Li3In3Bi2 (10-11) in #166 by DFT (r2SCAN) => vacuum work function 4.11 eV
KYGe2 in Cmcm, no spin by DFT (r2SCAN) => E_f -0.51 eV per atom
Tl2SnCl6 in #225 by DFT (r2SCAN) => computed band gap 2.95 eV
Mn3Rh3Si2B in P-62m, (10-10) surface by DFT (r2SCAN) => vacuum work function 4.51 eV